DFT-HSE06 predicts that germanium-site antimony (Sb(Ge)) in tetragonal MoGe₂ (1 in 18) has an energy of substitution of 1.12 eV.
DFT-HSE06 predicts that scandium-site zirconium (Zr(Sc)) (site 3 of 3) in Y₂Sc₃In₂N₇ (R3m) (1 in 9) (remark: doubtful: it includes the strain energy of another functional's geometry) has an energy of substitution of 0.27 eV.
DFT-PBEsol predicts that silicon-site aluminum (Al(Si)) (site 1 of 3) in PtNi₂Si₃ (R3m) (1 in 12) has an energy of substitution of -0.42 eV.
DFT-r2SCAN predicts that B replacing Zn (site 1 of 2) in ordered Mg0.25Hg0.25Zn0.5Te (I-4, #82) (1 out of 8) (remark: doubtful) has an energy of substitution of 3.09 eV.
MACE-MPA-0 (machine-learned potential) predicts that Hf substituting for Y in Y2PdGa (Fm-3m) (1 in 16) has an energy of substitution of 0.52 eV.
DFT-PBEsol predicts that titanium-site antimony (Sb(Ti)) in Ti₂Rh (I4/mmm) (1 in 18) has an energy of substitution of 0.02 eV.
optPBE-vdW predicts that antimony-site lead (Pb(Sb)) in Zr₅Al₂Sb (Fmmm) (1 in 4) (remark: doubtful: it includes the strain energy of another functional's geometry) has an energy of substitution of 1.37 eV.
r²SCAN+rVV10 predicts that aluminum-site gallium (Ga(Al)) in YPd₅Al₂ (Fmmm) (1 in 8) has an energy of substitution of 0.60 eV.